First-principles data

Calculations on Ti4CuGaN2 (P-6m2) with PET-OMat-S (machine-learned potential) yield a bulk modulus of 147 GPa.
With r2SCAN meta-GGA, we obtain for the (11-20) surface plane of SrAuP (P-6m2) (4.3 Å film) an electron affinity of 2.66 eV.
With r2SCAN meta-GGA, we obtain for the (110) surface of AgCu2Al (P4mm) (10.9 Å film) a work function of 4.67 eV.
Calculations on sulphur (P32) with DD-RSH-CAM yield a computed widest gap near the Fermi level of 3.579 eV and a computed gap between filled and empty levels of 3.579 eV. Experimentally, S (native sulfur, Fddd) has a band gap of 2.6 eV (approximate).
With SevenNet-0 (machine-learned potential), we obtain for the (100) surface plane of cerium disulfide (P4/nmm) (16.0 Å film) a surface energy of 0.12 J/m².
With mBEEF, we obtain for Zr2V3Al (R-3m) a density of states within about 0.4 eV of the Fermi level of 1.507 states/eV per atom.
Calculations on the (110) surface plane of RuFeIrSi (F-43m) (6.2 Å film) with r2SCAN meta-GGA yield a net moment of 1.04 μB per atom.
Calculations on Li2MnF5 (C2/c) with PBEsol+DMFT yield a largest lasting moment of a d shell in the paramagnet of 3.921 μB and a largest instantaneous moment of a d shell of 3.970 μB.
Calculations on a nickel atom occupying a palladium lattice site in PdAl (P213) (1 in 16) with DFT (PBEsol) yield a density of states within about 0.4 eV of the Fermi level of 0.279 states/eV per atom.
Calculations on the (100) surface plane of KCaAs (P4/nmm) (10.1 Å film) with PET-OMAD-S (machine-learned potential) yield a surface energy of 0.46 J/m².
Calculations on the (001) surface plane of chromium dibromide (P42/mnm) (7.5 Å film) with vdW-DF2 (remark: doubtful: it includes the strain energy of another functional's geometry) yield a surface energy of 0.48 J/m².
With DFT (PBEsol), we obtain for a neutral missing silicon atom in V6AuSi (Pm-3) (32-atom cell, from the pure elements) a defect formation energy of 4.57 eV.
With PET-MAD-S 1.6+D3(BJ) (machine-learned potential), we obtain for a sheet of BSe (P-3m1) (1 layer) a cleavage energy of 0.35 J/m².
With r2SCAN meta-GGA, we obtain for a niobium atom occupying a silicon lattice site (site 2 of 4) in silicon dioxide (P1) (25% Nb) (remark: doubtful: differences from other cells or methods may come from unequal k-meshes, smearings or other settings) a largest spin moment on one atom of 0.670 μB.
With HISS, we obtain for the (10-10) surface of CrNi5 (P-62m) (11.0 Å film) a computed band gap of 0.00 eV.
Calculations on NbPd2Al3 (P4/mmm) with DFT (PBEsol) yield a volume of 14.8 Å³ per atom.